Within r²SCAN+SOC, the neutral magnesium vacancy (V_Mg) in In1 Mg1 Pt2 (I4/mmm) (32-atom host supercell) is found to have a N(E) within ~0.4 eV of EF of 0.264 states/eV per atom.
Strontium incorporated on the barium sublattice (Sr_Ba) in Ba4 Ca5 (I4/mmm) (1 of 12 replaced) was studied in DFT (PBEsol), where its N(E) within ~0.4 eV of EF equals 1.517 states/eV per atom.
Within r²SCAN-L, Au2 In1 Pd1 (I-4m2) is found to have a N(E) within ~0.4 eV of EF of 0.344 states/eV per atom.
Ag1 W4 (I4/m) was studied in DFT (LDA), where its N(E) within ~0.4 eV of EF equals 0.800 states/eV per atom.
Within r²SCAN+rVV10, Ag3 Cu7 (R-3m) is found to have a N(E) within ~0.4 eV of EF of 0.277 states/eV per atom.
Within DFT (PBEsol), a neutral Cu vacancy (next to 4 Ag and 8 Cu) in IrAgCu6 (P4/mmm) (32-atom cell) is found to have a N(E) within ~0.4 eV of EF of 0.643 states/eV per atom.
Within hybrid DFT (HSE06), Cr1 Mo3 Nb4 (P4/mmm) is found to have a N(E) within ~0.4 eV of EF of 0.643 states/eV per atom.
Within DFT (r2SCAN), Hf substituting for Zr in Zr3Zn3N (Fd-3m) (1 in 12) is found to have a N(E) within ~0.4 eV of EF of 0.600 states/eV per atom.